First-principles data

- SiCl2I2 adsorbed on Ni-terminated δ-Ni2Si(100) (axes b < a < c): detailed balance with unit sticking on RPBE//rev-vdW-DF2 (remark: the same calculation in rev-vdW-DF2 missed its lab check on binding energies; some starts fell apart, so it may be short-lived) log10(k_des/s⁻¹) at 200 °C 12.7, log10(k_des/s⁻¹) at 300 °C 13.5, log10(k_des/s⁻¹) at 400 °C 14.0
- O interstitial at the asymmetric Σ75 (3 -4 0)/(2 -11 10) grain boundary in fcc Ir (misorientation 52.2°), site 42 of 132, sorted from most to least stable with an ML potential, 0.9 solute atoms nm⁻²: LAK + Landauer transport (remark: the same calculation in r2SCAN missed its lab check on pure metals' clean boundaries) excess specific resistance relative to the clean boundary 0.051 fΩ m², resistance-area product 0.666 fΩ m², mean reflection coefficient for electrons arriving from the (3 -4 0) grain 57.4 %, mean reflection coefficient for electrons arriving from the (2 -11 10) grain 56.7 %, specific Landauer conductance (per unit area) 0.8554 ×10¹⁵ S/m²
- elementary step CHCHCHCHCC* + O* → CCHCHCHCC* + OH* on Mo(111): optB88-vdW//rev-vdW-DF2 (remark: not checked against measurements) reaction energy for separately adsorbed reactants and products 0.04 eV
- ZnInGaO4 (space group R3m), Na on Ga's site, ordered model, charge -2: DFT (PBEsol) (remark: its small supercell probably lowers the symmetry) sodium–oxygen distance for the 3 closest oxygen neighbors 2.13 angstrom, spring constant along the Na–O axis for each of the 3 nearest O atoms 4.4 eV/Å², 4th shortest Na–O interatomic distance 2.17 angstrom, k_stretch(Na–O) for the 4th nearest O 3.3 eV/Å², 5th shortest Na–O interatomic distance 2.28 angstrom, k_stretch(Na–O) for the 5th nearest O 1.8 eV/Å²
- surface step CHCHCHC* ⟶ CHCHCH* + C* on the silicon-terminated (112) facet of tetragonal MoSi2: rev-vdW-DF2 d(C–C) at the saddle point for the bond being cleaved 2.07 angstrom, magnitude of the imaginary vibrational wavenumber at the saddle point, slab kept rigid 360 cm^-1, transition-state net Bader charge of the adsorbate -3.38 e, ZPE correction to Ea,fwd -0.08 eV
- gaseous PtO(OH)⁺, singlet, cation of: hydroxooxoplatinum: PBE0-D3(BJ)//ωB97X-D3(BJ) (remark: the triplet is spin-contaminated, so the true gap may differ much) singlet–triplet electronic energy gap (ET − ES) 0.21 eV
- PdSi (space group Pnma), Pd on the Si site: r2SCAN + dilute-defect thermodynamics with r2SCAN vibrations (remark: not checked against measurements) log10 of the equilibrium defect concentration per lattice site at 400 °C in the stoichiometric crystal -11.9, lg cd at thermal equilibrium, 400 °C, +0.2 at.% Pd off stoichiometry, cd per lattice site -3.8, lg cd at thermal equilibrium, 400 °C, +0.2 at.% Si off stoichiometry, cd per lattice site -18.7
- bare Ru(0001), bis(cyclopentadienyl)ruthenium adsorbed on a full inhibitor layer of acetylacetone (enol) (bound by Hacac → C5H7O2* + ½ H2; 2.5 per nm²), less one molecule per cell,, 1.57 nm² cell: transition-state theory on rev-vdW-DF2//r2SCAN+rVV10 (remark: not checked against measurements; with estimated vibrations) Arrhenius Ea for molecular desorption at 250 °C 0.55 eV, log10(k_des/s⁻¹) for molecular desorption at 150 °C 9.7, log10(k_des/s⁻¹) for molecular desorption at 250 °C 11.0, log10(k_des/s⁻¹) for molecular desorption at 350 °C 11.8
- clean In0.25Ga0.75N(10-10), reaction NH3(g) → NH2* + H* (dissociative adsorption; NH2 goes to the Ga atom and H to the N atom) at two bonded surface atoms (bare Ga and bare N), 1.39 nm² cell: transition-state theory on r2SCAN+rVV10 (remark: this method missed its lab check on barriers; one random arrangement of the alloy) log10 of the rate constant in s⁻¹ from the adsorbed state at 700 °C 9.3, log10 of the rate constant in s⁻¹ from the adsorbed state at 900 °C 10.0, log10 of the rate constant in s⁻¹ from the adsorbed state at 1100 °C 10.5
- amorphous In-Ga mixed oxide with a molar In-to-Ga ratio of 1:1, O atom (bonded to 3 Ga; 3.89 Å from the defect) at an O vacancy holding two H (charge +2; as one H on metal and a hydroxyl; the missing O was bonded to 1 In and 2 Ga; nearest metals In at 2.0 Å, Ga at 2.2 Å, Ga at 2.2 Å, Ga at 3.2 Å and In at 3.3 Å): DFT (r2SCAN) (remark: such values missed their lab check; a learned potential made the glass; the structure isn't a minimum in HSE06) ¹⁷O quadrupole coupling C_Q (eQV_zz/h) 6.66 MHz, asymmetry parameter η of the electric field gradient tensor 0.23
- Ir(CH2CHCH2)(CO)3 + NH3 → IrH(CH2CHCH2)(NH2)(CO)3 (gas phase, oxidative addition): ωB97X-D3(BJ) product N-H distance for the bond that was broken 2.61 angstrom, N-H Mayer BO (cleaved bond, product) 0.00, distance between the newly bonded Ir and N atoms in the product 2.08 angstrom, Mayer bond order (MBO) of the newly formed Ir–N bond in the product 0.82, distance between the newly bonded Ir and H atoms in the product 1.65 angstrom, Mayer bond order (MBO) of the newly formed Ir–H bond in the product 0.73
- ferroelectric t-BaTiO3(001) (P4mm) between (001)-oriented palladium plates with no voltage across them, 17 cation planes thick, ending in TiO2, fcc Pd strained to fit the film, abrupt single-domain model: r2SCAN+rVV10 (remark: the same calculation in HSE06 missed its lab check; carriers spilled into the film in r2SCAN+rVV10, so barriers and fields reflect a pinned band edge, not the interface) n-type SBH (polarization away from the interface) 0.40 eV, Schottky barrier for electrons ΦBn (P toward the contact) -0.25 eV, p-type SBH (polarization away from the interface) 1.81 eV, Φp (P pointing toward the interface) 2.46 eV
- the gas-phase reaction TiEt(NMe2)3 → TiH(NMe2)3 + C2H4: ωB97M(2)//PBE0-D3(BJ) (remark: not checked against measurements) one-step enthalpy of the transition state relative to the reactants at 298 K 156.5 kJ/mol
- the reaction Al(hfac)(CH3)2* → Al(hfac)(CH3)* + CH3* on Rh(111), hfac: hexafluoroacetylacetonate: r2SCAN+rVV10//rev-vdW-DF2 (remark: the same calculation in rev-vdW-DF2 missed its lab check; the barrier may be far too high, as the path may not begin at the reactant's lowest pose; the path may not begin at the reactant's pose; the slab's lower magnetic state isn't used) transition-state energy relative to the gas-phase reactant -3.05 eV
- In2O3 (amorphous), O atom (bonded to 4 In; 3.93 Å from the defect) at interstitial H (charge -1; as a hydroxyl; nearest metals In at 2.6 Å, In at 2.7 Å, In at 2.8 Å, In at 2.9 Å and In at 3.0 Å): DFT (r2SCAN) (remark: not checked against measurements; a learned potential made the glass; metals trap two of the electrons, and in HSE06 such forms are almost never as stable as charge +1; includes a lasting rearrangement of the glass; without the cell's charged background, about 0.2 eV higher per unit of positive charge; with the core hole its sign may differ) initial-state O 1s core-level binding energy shift relative to the O average in the defect-free film -0.09 eV, defect-induced initial-state shift in the O 1s binding energy of the same atom 0.09 eV
- hydroxylated α-Al2O3(0001) termination with 15.3 μ-OH/nm², Si atom (in C3H7Cl2Si; bonded to C and 2 Cl, and to O of the surface) of the adsorbed product of the step O-H* + Si(nPr)Cl3 → O-Si(nPr)Cl2* + HCl, surface concentration Γ = 0.73 nm⁻²: PBEsol ΔSCF on r2SCAN+rVV10 geometries (remark: its lab check passed, but had no case like this; the product may have lower forms) binding energy Eb of the silicon 2p3/2 level with respect to the vacuum level of the surface without adsorbates (calibrated to one measured line) 106.43 eV
- Pd2Si (space group P-62m): LAK (remark: not checked against measurements) Sharvin conductance per unit area through the (0001) plane 0.486 ×10¹⁵ S/m², Sharvin conductance per unit area through the (10-10) plane 0.368 ×10¹⁵ S/m², Sharvin conductance per unit area through the (11-20) plane 0.377 ×10¹⁵ S/m², Sharvin conductance per unit area through the (10-11) plane 0.448 ×10¹⁵ S/m², ⟨G/A⟩ in the ballistic limit, averaged over all plane normals 0.409 ×10¹⁵ S/m²
- silicon (100)-(2×1) with a single chlorine on each dimer atom, etch step (*Si)2(*SiCl)GeCl → the surface without it + GeCl2(g) (GeCl2 leaving, with its neighbour's Cl; Ge in place of the reacting Si atom), periodic surface cell, 1.18 nm² in area: rev-vdW-DF2//r2SCAN+rVV10 (remark: r2SCAN+rVV10 missed its lab check on desorption; for the first to leave a perfect terrace; other bonds change too) energy change of reaction through to fully separated products 4.28 eV
- a single Mo adatom on monolayer 1T-PtSe2, unreacted with the surface: HSE06+D3(BJ)//r2SCAN+rVV10 (remark: the same calculation in r2SCAN+rVV10 missed its lab check; rests on an intact structure that is metastable against reacting with the surface; the program warned about an electronic state) energy gain on adsorption of an isolated atom, E(slab) + E(free atom) − E(adatom/slab) 1.71 eV
- oxidation of In(OH)2(H2O)-PH2 (cluster representation of InP) at its In–P bond by the aqueous H2O2/H3O⁺ system, microsolvated by 3 additional waters, 1 M etchant with its components preassociated, oxidation via a stepwise route: ωB97M-V/SMD//B3LYP-D4 (remark: this method missed its lab check; no saddle was found, so a constrained structure stands in for it; includes the metal's uptake of water; the metal may hold too few waters) ΔG(separated reactants → transition state 2) for forming the In–O bond at 25 °C -330.8 kJ/mol
- *MoCl4 + *H → *MoCl3 + *HCl over Mo/N-terminated β-phase Mo2N(001): r2SCAN+rVV10//rev-vdW-DF2 (remark: this method puts whole depositions too far uphill; may include the slab's own magnetism) reaction energy for separately adsorbed reactants and products 2.61 eV
- polar orthorhombic (Pca21) ZrO2 with Yb on 6.25% of the cation sites and compensating vacancies on 1.56% of the O sites, all stresses relaxed to zero, one SQS model Zr30Yb2O63, homogeneous (not domain-wall) switching with polar and spacer layers swapped: r2SCAN+rVV10 (remark: not checked against measurements) energy barrier to polarisation reversal, ΔEb 33.3 meV per formula unit, total energy change on polarization reversal with the dopant configuration frozen 14.2 meV per formula unit, half the switched polarization along c 48.2 μC/cm²
- pristine Cu(111), reaction RuO4 → RuO3* + O* at a full inhibitor layer of pyrrole (bound by pyrrole → C4H4N* + ½ H2; 4.0 per nm²), less one molecule per cell,, 1.48 nm² of surface per supercell: rev-vdW-DF2//r2SCAN+rVV10 (remark: not checked against measurements) ΔE‡ relative to the separated reactants -1.51 eV, reaction barrier from the adsorbed state 1.06 eV, ΔE‡ shift of the TS level by the inhibitor (inhibited − uninhibited, best site on each) 0.28 eV
- CO adsorbed on the Si-terminated Mo3Si(110) surface: RPBE//rev-vdW-DF2 (remark: the same calculation in rev-vdW-DF2 missed its lab check on binding energies) harmonic Gibbs free energy of adsorption at 10 Pa and 200 °C -0.14 eV, harmonic Gibbs free energy of adsorption at 10 Pa and 300 °C 0.09 eV, harmonic Gibbs free energy of adsorption at 10 Pa and 400 °C 0.32 eV